r²SCAN run on Ce2Ni3Os in R-3m finished: interband ε2 (3 eV) = 20, interband ε2 (5 eV) = 8.9